{"compound": "BiPd", "space_group": "Cmc21", "system": "-0.5% biaxial strain in the (001) plane", "method": "DFT-PBE", "remark": "doubtful", "strain-induced change in total energy [meV per atom]": 0.359}
{"compound": "C4Si3Sn", "space_group": "P-43m, #215", "system": "uniaxial strain ε = +0.8% along [111]", "method": "MACE-MPA-0 (machine-learned potential)", "cell volume per atom [Å³/atom]": 12}
{"compound": "Al2LaLuO6", "space_group": "R32, #155", "system": "+2.4% equibiaxial strain in (0001), other strain components zero", "method": "HSE06@PBE", "remark": "doubtful: the result may have an error that comes from the set-up or the analysis", "theoretical smallest valence-to-conduction band gap at the same k-point [eV]": 6.793}
{"compound": "Al6Cu3Mn2Re", "space_group": "C2/m, #12", "system": "uniaxial strain ε = +3% along [001]", "method": "DFT-PBE", "N(E) within ~0.4 eV of E_F [states/eV per atom]": 0.461, "spin polarization near E_F [%]": -16.87, "maximum site-projected spin moment [Bohr magnetons]": 2.548, "strain-induced change in total energy [meV per atom]": 2.969, "σ (uniaxial, tension positive) [GPa]": 2.413}
{"compound": "C6Si5Sn", "space_group": "P31m, #157", "method": "PET-OMat-S (machine-learned potential)", "cell volume per atom [Å³/atom]": 11}
{"compound": "Ce2O6Zr", "space_group": "P-3m1, #164", "method": "SevenNet-0 (machine-learned potential)", "cell volume per atom [Å³/atom]": 13}
{"compound": "Sn3Se2Te", "space_group": "P-3m1", "method": "DFT-PBEsol", "compression modulus [GPa]": 53}
{"compound": "InLiO", "space_group": "P4/mmm, #123", "system": "(110) in-plane biaxial strain of +0.8%", "method": "DFT-PBE", "N(E) within ~0.2 eV of E_F [states/eV per atom]": 0.141}
{"compound": "ScPb2BiS6", "space_group": "Fm-3m", "method": "PET-OMAD-S (machine-learned potential)", "cell volume per atom [Å³/atom]": 25}
{"compound": "MoSe3TeW", "space_group": "P3m1, #156", "system": "uniaxial strain ε = -0.75% along [11-20]", "method": "rev-vdW-DF2", "orientationally averaged effective hole mass (harmonic average) [m_e]": 1.211, "strain-induced change in total energy [meV per atom]": 0.685, "σ (uniaxial, tension positive) [GPa]": -1.265}
{"compound": "HfN2W", "space_group": "P-6m2, #187", "method": "LAK", "remark": "doubtful: it includes the strain energy of another functional's geometry", "heat of formation [eV atom⁻¹]": -0.7}
{"compound": "O6SnSr2Ti", "space_group": "P4/mmm, #123", "method": "MACE-MPA-0 (machine-learned potential)", "cell volume per atom [Å³/atom]": 13}